compound & space group & theory & result \\
\hline
Al2 B1 Bi1 O6 & C2/c, no. 15 & r2SCAN shifted to the HSE06 gap & n (λ = 589 nm, E nearly ⊥ bc) 1.91; refractive index along the b axis at 589 nm 1.96; principal refractive index at 589 nm (axis inclined 4° to c) 1.99 \\
lead cadmium cobalt fluoride (PbCd$_{2}$CoF$_{8}$) & P2/m, no. 10 & HSE06 & computed energy gap 4.58 eV \\
Cs₃CeBi₂S₆ & C2/m, monoclinic & r2SCAN+rVV10 & normalized first moment of the occupied Bi 6s projected density of states about the VBM -11.09 eV; 6p orbital population per Bi atom (occupied states) 2.1; 3p orbital population per S atom (occupied states) 4.9; normalized first moment of the occupied S 3p projected density of states about the VBM -3.12 eV \\
PtTi2Se6 & C2/m & r2SCAN+rVV10 & ω$_{p}$ 0.46 eV; root-mean-square Fermi velocity 1.95 ×10⁵ m/s; ρλ 495 ×10⁻¹⁶ Ω m²; minimum plasma frequency 0.20 eV; plasma frequency along the direction where it is highest 0.58 eV; electrical resistivity times electron mean free path (ρ·λ) for transport along the best axis 314 ×10⁻¹⁶ Ω m² \\
calcium lanthanum aluminum oxide (Ca$_{2}$LaAlO) & P4/mmm, no. 123 & r2SCAN & 2p orbital population per O atom (occupied states) 5.1; occupied O 2p band centre relative to E$_{F}$ -5.43 eV \\
ScNi6Cu6 & Immm & r2SCAN & mean atoms-in-molecules (AIM) charge on Sc 1.71 e; mean atoms-in-molecules (AIM) charge on Ni -0.24 e; mean atoms-in-molecules (AIM) charge on Cu -0.04 e \\
Ge2 O8 Pa1 Sm1 & I$\bar{4}$m2, no. 119 & r2SCAN & shortest Ge–O bond length 1.75 Å; shortest Pa–O bond length 2.26 Å; shortest Sm–O bond length 2.32 Å \\
C10H13BrO2 & P21 & r2SCAN+rVV10 & electron density-of-states effective mass 13 m₀; effective density of states in the conduction band at 300 K 1.2e+21 cm⁻³; energy distance from the lowest conduction band to the next 0.00 eV; hole effective mass 14 m₀; m$_{h}$* (DOS) 9.8 m₀; valence band effective density of states N$_{v}$ at 300 K 7.7e+20 cm⁻³ \\
Zr$_{2}$FeCu intermetallic & P4/mmm, no. 123 & r2SCAN & average interband ε₂ between 800 and 2500 nm 42 \\
sodium yttrium bromide (NaYBr$_{4}$) & P2/m, no. 10 & r2SCAN+rVV10 & energy above hull (E$_{hull}$) 15 meV atom⁻¹; cohesive energy (E$_{coh}$) 3.91 eV per atom; density 3.80 g/cc \\
La₅AuTe₄ & I4/m, tetragonal & r2SCAN+rVV10 & unscreened free-carrier plasma energy ħω_p 1.66 eV; minimum unscreened plasma energy over polarizations 1.12 eV; first (lowest) plasmon energy 10.65 eV; solar absorptivity of the opaque material 57 %; daylight transmittance of a 10 nm film 68 %; hyperbolic bandwidth 0.00 eV \\
nickel cobalt plutonium oxide (NiCoPuO$_{6}$) & P$\bar{3}$1c, no. 163 & r2SCAN+U & valence band effective density of states N$_{v}$ at 300 K 2.4e+20 cm⁻³; ΔE to next VB (same spin) 0.00 eV; magnitude of the VBM offset between spin channels 0.47 eV \\
B3 Ba1 Li1 S6 & Cc, no. 9 & HSE06 & computed min. direct gap 3.95 eV; computed E$_{g}$^SOC 3.83 eV \\
Cl2 F5 Rb3 V2 & I4/mmm, no. 139 & HSE06 & computed min. direct gap 4.50 eV \\
Mg$_{4}$AgAu intermetallic & C2/m, no. 12 & r2SCAN & V$_{zz}$ at the Ag nucleus -2.11 ×10²¹ V/m²; η$_{Q}$(Ag) 0.36 \\
Sc4GaC2As & P-6m2 & r2SCAN & V$_{zz}$ at the Ga nucleus -21.3 ×10²¹ V/m²; η$_{Q}$(Ga) 0.00; magnitude of the Ga quadrupole coupling constant 88.2 MHz; highest-frequency Ga NQR line 44.1 MHz; V$_{zz}$ at the C nucleus 0.32 ×10²¹ V/m²; η$_{Q}$(C) 0.00 \\